First-principles data

crystal & space group & observed & method & remark & formation enthalpy [eV per atom] \\
\hline
α-neodymium metaborate & - & - & PBEsol & - & -2.78 \\
tetragonal SrNi$_2$Ge$_2$ & I4/mmm, #139 & - & r²SCAN & - & -0.52 \\
tetragonal Ag$_2$Cu$_7$ & I4/mmm, #139 & - & vdW-DF3-opt1 & doubtful: it includes the strain energy of another functional's geometry & 0.05 \\
tetragonal WRh$_3$ & I4/mmm, #139 & - & PBEsol & - & -0.25 \\
monoclinic Ba$_2$InTe$_4$ & P2$_1$/m, #11 & - & HSE06 & doubtful: it includes the strain energy of another functional's geometry & -1.30 \\
Mg2TiO4 & P4122 & Mg2TiO4 (Fd-3m): formation enthalpy -2164 kJ/mol (298 K) & r²SCAN+D3(BJ) & - & -3.20 \\
CaPb2SnTe3S & Pm & - & r²SCAN & - & -0.82 \\
orthorhombic In$_3$Sn$_3$GaBi & Pmm2, #25 & - & PBEsol & - & 0.02 \\
monoclinic Ag$_2$CdSiSeTe$_3$ & Cm, #8 & - & r²SCAN+D3(BJ) & doubtful: it includes the strain energy of another functional's geometry & -0.23 \\
rhombohedral Ta$_2$Nb$_4$MoC$_7$ & R-3m, #166 & - & r²SCAN & - & -0.60 \\
monoclinic Hf$_3$ZrS$_2$Se$_6$ & Pm, #6 & - & rVV10 & - & -1.39 \\
trigonal Ba$_5$Nb$_4$O$_{15}$ & P-3m1, #164 & - & WC & doubtful: it includes the strain energy of another functional's geometry & -3.01 \\
orthorhombic TiNb$_5$Ni$_6$ & Immm, #71 & - & PET-OMat-S (machine-learned potential) & - & -0.18 \\
Ag2Cu4BiAsSe8 & Amm2 & - & HSE06 & - & -0.20 \\
In3AsS2 & Immm & - & PET-MAD-S 1.6 (machine-learned potential) & - & -0.50 \\
rhombohedral BaSr$_2$V$_2$O$_8$ & R3m, #160 & - & WC & doubtful: it includes the strain energy of another functional's geometry & -3.12 \\